Compound  Space group  System  Functional  Result  expt.
AuPd2Sc3  P4/mmm  using the Sc3Pd2Cu cell parameters  r2SCAN+rVV10  density of states within about 0.2 eV of the Fermi level 0.642 states/eV per atom  -
VW2C2Si  Amm2  -  rev-vdW-DF2  density of states within about 0.2 eV of the Fermi level 0.522 states/eV per atom  -
Cu3MgS2Te2  R3m  -  HSE06  computed band gap 0.00 eV  -
RhIrTi4  P4/mmm  -  HSE06  elastic constant C33 278.8 GPa; elastic constant C44 120.0 GPa; Poisson's ratio (Hill average) 0.258; longitudinal speed of sound in a polycrystal 6.189 km/s; transverse speed of sound in a polycrystal 3.533 km/s; elastic Debye temperature 473.1 K  -
Sr2AsCl  R-3m  -  r2SCAN  static dielectric constant 12.9  -
C2H3AgClN  P2_1/m  at 3 GPa  GW (G0W0@r2SCAN)  computed smallest direct gap 5.235 eV  -
3R-WSe2  R3m  +1% biaxial strain parallel to (0001), zero out-of-plane strain  HSE06+D3(BJ)  computed band gap 1.29 eV  unstrained WSe2 (phase not stated): band gap 1.2 eV (layer-type structure)
Al3InP2Sb2  Cm  +1% (001) biaxial strain  HSE06  lattice constant a 13.89 Å; lattice constant b 4.232 Å; lattice constant c 7.211 Å; density 3.992 g/cm³; mean distance to the nearest neighbour 2.475 Å; shortest distance from Al to its first shell of neighbours 2.381 Å  -